DFT results

Cu₃NbSe₂S₂ in Cmm2, (001) biaxial strain, ε∥ = +1%, ε⊥ = 0 by DFT-PBE => calculated bandgap 1.4 eV
Pd₃NiGe₂Si₂ in Pm by DFT-PBEsol => formation energy -0.5 eV atom⁻¹
TiNb₂MoN₄ in P3̄m1, biaxially strained by -1% in the (0001) plane by DFT-PBEsol => volume per atom 10 Å3/atom
vacancy-ordered double perovskite cesium tellurium chloride, biaxially strained by -1% in the (001) plane by DFT-PBEsol => density 3.594 g/cm3, mean NN distance 2.789 Å, d_min(Cl–first shell) 2.542 Å, distance from Cl to its farthest first-shell neighbor 2.547 Å, ε⊥ (normal to the (001) plane) 0.912 %; vs observed: unstrained Cs2TeCl6 (cubic, Fm-3m): density = 3.51 g/cm³
TiMn₂Bi in I4/mcm by DFT-PBE => volume per atom 18 Å3/atom
magnesium germanium nitride in P3m1 by DFT (LDA) => me* 0.15 m_e
HfZrCrN₃ in Imm2 by DFT-r2SCAN (remark: doubtful) => average DOS within approximately ±0.2 eV of the Fermi level 0.417 states/eV per atom
ordered In₀.₅Ga₀.₅S₀.₅Se₀.₅, nanosheet by DFT-r2SCAN (remark: doubtful) => CBM depth below vacuum 4.0 eV
SnPbSe₂ in R3̄m, (101̄0) biaxial strain, ε∥ = -3.6%, ε⊥ = 0 by DFT-PBEsol (remark: without LO-TO splitting) => highest-frequency Γ mode without LO–TO splitting 158 cm^-1
Cs4Fe2S5 in Cm by DFT-PBEsol (remark: not the ground state) => density 3.250 g/cm3, mean NN distance 2.603 Å, a 11.83 Å, unit-cell parameter b 7.842 Å, cell length c 9.300 Å, cell angle beta (conventional cell) 107.9 degrees
MgY2Te4 in P-6m2 by DFT-PBE => a 5.222 Å, cell length c 12.09 Å, density 4.144 g/cm3, mean NN distance 2.883 Å, d_min(Mg–first shell) 2.896 Å, distance from Mg to its farthest first-shell neighbor 3.015 Å
Ga2AlN3 in P63mc by DFT-PBEsol => min. optical phonon freq. at Γ (imag. as negative) 79.80 cm^-1, ⟨ε∞⟩ 5.345, directionally averaged long-wavelength refractive index 2.312
ordered ZnGa₀.₅Al₁.₅O₄ in Cm, +3% uniaxial deformation along [010] by MACE-MPA-0 (machine-learned potential) => strain energy 4.223 meV atom⁻¹, uniaxial stress (tension positive) 4.310 GPa
defect chalcopyrite zinc thiogallate in I4̄, +1% uniaxial deformation along [100] by DFT-PBEsol => hole eff. mass (directional harmonic avg.) 0.540 m_e, strain energy 0.258 meV atom⁻¹, uniaxial stress (tension positive) 0.492 GPa
MoReSe₄ in P6̄m2 by DFT (LDA) (remark: doubtful: it includes the strain energy of another functional's geometry) => formation energy -0.4 eV atom⁻¹
K₂AuSbCl₆ in Fm3̄m by RPBE => volume per atom 33 Å3/atom